Calculated properties

Compound; Space group; Case; Method; Computed energy gap [eV]; measured
RbKAuSb; P21/m; on the lattice of RbKAuAs; DFT-r2SCAN; 1.23; -
zinc-blende MgSe; F-43m; ε_biax = +2.4% in the (001) plane, all other strains zero; DFT-HSE06; 3.38; unstrained MgSe (zinc blende, F-43m): band gap = 4.05 eV (300 K)